{"formula": "WPN3", "sg": "C2/c", "case": "element: N, temperature: 1200, vacancies: 2", "xc": "PET-MAD, by classical dynamics", "remark": "an upper limit", "log10 of N's tracer diffusion coefficient (or its upper limit) at 1200 K with 2% of its sites empty, in dynamics under a universal potential [cm²/s]": -8.04}